{"compound": "orthorhombic Ag2Au3Sb", "space_group": "No. 65", "method": "r2SCAN", "energy of formation [eV per atom]": 0.0}